formula; symmetry; theory; result
FeCoIr₃; R3m, rhombohedral; DFT-r2SCAN; "Bader volume averaged over Fe sites 10.2 Å3; Bader volume averaged over Co sites 10.2 Å3; Bader volume averaged over Ir sites 15.3 Å3"
Ca₂Rh₃AuSn₄; P4̄m2, tetragonal; DFT-r2SCAN; volume per atom 22.0 Å³ per atom
YbFe(PO₄)₂; C2/m, monoclinic; r2SCAN+U shifted to the HSE06 gap; "direct optical absorption onset E_onset at 1 μm⁻¹ 3.81 eV; theoretical offset of the absorption onset above the band gap 0.12 eV; direct optical absorption onset E_onset at 10 μm⁻¹ 4.07 eV; α at 589 nm (direct transitions only) 0.00 per μm; ideal solar cell efficiency η (thickness L = 0.5 μm, direct absorption) 0.3 %"
SrAg₂Au; R3m, rhombohedral; DFT-r2SCAN; "imaginary dielectric function ε_2 (interband only) at 0.5 eV 27; imaginary dielectric function ε_2 (interband only) at 0.75 eV 51; imaginary dielectric function ε_2 (interband only) at 1 eV 34; imaginary dielectric function ε_2 (interband only) at 1.25 eV 31; imaginary dielectric function ε_2 (interband only) at 1.5 eV 16; imaginary dielectric function ε_2 (interband only) at 2 eV 6.9"
Cr2AsN; Pmmn; DFT-r2SCAN; "mean net atomic charge of Cr from Bader analysis 1.23 e; mean net atomic charge of As from Bader analysis -0.89 e; mean net atomic charge of N from Bader analysis -1.57 e"
Co₄Ni₇Ir; P1̄, triclinic; DFT-r2SCAN; electronic density of states at the Fermi level N(E_F) 0.86 per eV per atom
CsRuF₅; C2/c, monoclinic; r2SCAN shifted to the HSE06 gap; "n(0) 1.66; high-frequency relative permittivity 2.77; n(589 nm) 1.73; long-wavelength birefringence 0.129; 589 nm birefringence 0.240; direct optical absorption onset E_onset at 1 μm⁻¹ 2.53 eV"
CsRbPbSe₂; C2/m, monoclinic; r2SCAN+rVV10; "Bader volume averaged over Cs sites 40.9 Å3; Bader volume averaged over Rb sites 30.4 Å3; Bader volume averaged over Pb sites 35.1 Å3; Bader volume averaged over Se sites 45.5 Å3"